Calculated properties

Ba2SrO3 (space group Immm), -1.5% uniaxial strain along [010]; DD-r2SCANH; calculated direct gap Eg,dir: 4.472 eV
Br2Cl2MgRb2 (space group I4/mmm); HISS; calculated direct gap Eg,dir: 6.357 eV; direction-averaged hole mass mh (harmonic mean): 1.881 m_e; Hill-averaged shear modulus GH: 10.21 GPa; VRH Young's modulus: 26.26 GPa; C11: 41.09 GPa; C12: 13.67 GPa